Crystal & Symmetry & System & Functional & Remark & Result & experiment \\
\hline
cubic ordered Mg$_{0.25}$Hg$_{0.75}$S & P$\bar{4}$3m, no. 215 & - & HSE06 & - & V/N 25.1 Å3/atom & - \\
(01$\bar{1}$5) rhombohedral ordered PbHf$_{0.5}$Zr$_{0.5}$O$_3$ surface & R3, no. 146 & - & r²SCAN & - & surface energy σ 1.12 J/m² & - \\
triclinic Ba$_3$Sb$_2$S$_7$ & P1, no. 1 & - & r²SCAN+rVV10 & - & compression modulus 32 GPa & - \\
monoclinic Ga$_3$AsTe$_3$ & Cm, no. 8 & - & HSE06 & - & calculated E$_{gap}$ 0.40 eV & - \\
(100) tetragonal In$_2$Cu$_4$Sr surface & I4/mcm, no. 140 & - & r²SCAN & on (100), C next to Cu and Sr, H to Cu & dissociation barrier of adsorbed CH$_4$ (r2SCAN) 1.54 eV; r2SCAN E$_{act}$ for surface dissociation of CH$_4$ (gas-phase initial state) 1.356 eV; final-state energy for CH$_4$ dissociation onto adjacent sites (r2SCAN) 0.56 eV; r2SCAN TS energy for CH$_4$ dissociation relative to the gas-phase molecule and clean surface 1.36 eV & - \\
(100) cubic AuNb$_6$Sb surface & Pm$\bar{3}$, no. 200 & - & r²SCAN & - & surface energy σ 1.98 J/m² & - \\
(110) double perovskite barium magnesium tungstate surface & - & - & r²SCAN & - & VBM depth below vacuum 5.74 eV & - \\
Fe5Ni6Ga & Immm & (100) surface & r²SCAN & - & surface energy σ 2.33 J/m² & - \\
monoclinic HgGd$_2$O$_4$ & C2/m, no. 12 & - & r²SCAN+rVV10 & - & elastic shear modulus 49 GPa; Young's modulus (Y) 130 GPa & - \\
hexagonal AlCa$_3$Na$_3$P$_4$ & P6$_3$mc, no. 186 & Fe atom occupying an Al lattice site & the study of a defect (r²SCAN, against HSE06's band edges) & - & energy of formation of the defect with the Fermi energy at the gap centre, in the growth limit that favours it 0.09 eV & - \\
orthorhombic Bi$_2$SrTe$_4$ & Pnma, no. 62 & - & r²SCAN & - & compression modulus 37 GPa & - \\
cubic Cr$_4$GaS$_8$ & F$\bar{4}$3m, no. 216 & - & r²SCAN & - & maximum local magnetic moment 2.64 Bohr magnetons; magnetization 0.53 T; absolute value of the spin polarization at E$_F$ 100 %; energy of the lowest non-ferromagnetic order relative to the ferromagnetic state 15 meV per magnetic atom & - \\
monoclinic NbTeSe & P2$_1$/m, no. 11 & - & r²SCAN+D4 & - & density ρ 6.57 g/cc; energy relative to competing phases 57 meV/atom; Fermi-level density of states 0.58 per eV per atom & - \\
tetragonal AgPd$_{14}$Sb & I4/mmm, no. 139 & - & r²SCAN & - & compression modulus 174 GPa & - \\
ZnGaAsS & R3m & (11-20) surface & r²SCAN & - & surface energy σ 0.59 J/m² & - \\
Hf6CN2 & P-31m & - & r²SCAN & - & compression modulus 169 GPa & - \\
(105) orthorhombic IST surface & Immm, no. 71 & - & RPBE & - & vacuum work function 4.42 eV & - \\
(101) orthorhombic AlCuSeS surface & I2$_1$2$_1$2$_1$, no. 24 & - & r²SCAN+rVV10 & from the mean of two faces 0.4 eV apart & electron affinity χ from a semilocal functional 3.62 eV; depth of the valence band maximum below the vacuum level in semilocal DFT 5.54 eV & - \\
orthorhombic SnSr & Cmcm, no. 63 & - & r²SCAN & - & magnetization M 0.00 μB/atom & - \\
tetragonal Cu$_2$LuO$_4$ & I4$_1$/a, no. 88 & - & r²SCAN & - & magnetization M 0.00 μB/atom & - \\
(001) monoclinic Zn$_3$Au$_9$Pr surface & C2/m, no. 12 & - & RPBE & - & H adsorption energy (RPBE) 0.16 eV & - \\
hexagonal Ni$_{13}$Pr$_3$B$_2$ & P6/mmm, no. 191 & - & r²SCAN & - & compression modulus 157 GPa & - \\
Nb4Zn2C & Fd-3m & - & r²SCAN & - & magnetization M 0.00 μB/atom & - \\
(111) cubic HfCa$_6$O$_8$ surface & Fm$\bar{3}$m, no. 225 & - & r²SCAN+rVV10 & - & surface energy σ 1.76 J/m² & - \\
Mg2ScSbO6 & R3 & - & HSE06 & - & magnetization M 0.00 μB/atom & - \\
(123) tetragonal ordered BeSn$_{0.5}$Ge$_{0.5}$P$_2$ surface & I$\bar{4}$, no. 82 & - & r²SCAN+rVV10 & may be polar & surface energy σ 1.28 J/m² & - \\
wurtzite-kesterite copper zinc silicon sulfide & - & - & r²SCAN & - & electronic contribution to the dielectric constant from r2SCAN 6.74 & - \\
NbAl2 & P63/mmc & (11-20) surface & r²SCAN & - & vacuum work function 4.27 eV & - \\
zirconium nickel tin half-Heusler & - & - & r²SCAN & - & density ρ 7.80 g/cc; energy relative to competing phases -205 meV/atom; cohesive energy of the solid 5.26 eV/atom & density 7.81 g/cm³ (MgAgAs type, X-ray density, X-ray powder diffraction) \\
(001) tetragonal MoTi$_4$N$_4$ surface & I4/m, no. 87 & - & RPBE & - & DFT-RPBE adsorption energy E$_{ad}$ of molecularly adsorbed N$_2$ -0.58 eV & - \\
(101) orthorhombic Ni$_3$Ca$_2$Ge$_2$ surface & Pmma, no. 51 & without spin polarization & r²SCAN & - & vacuum work function 3.06 eV & - \\
Ag3Sn2Si3P6 & I-43m & - & r²SCAN & - & magnetization M 0.00 μB/atom & - \\